## surface reaction (CH3)3CN_ad → CH3C(CH2)(CH3)N_ad + H_ad on Si-terminated MoSi2(112) (tetragonal phase) in the presence of 7.3 coadsorbed N per nm², simulation cell of 1.24 nm² in the surface plane
r²SCAN+rVV10//rev-vdW-DF2 results
remark: the same calculation in rev-vdW-DF2 missed its lab check on clean surfaces' barriers; the layer has a lower arrangement that the search missed; the surface itself rearranges; may include a further rebuilding of the surface
energy of the transition state less that on the clean surface, both relative to the gas: -0.08 eV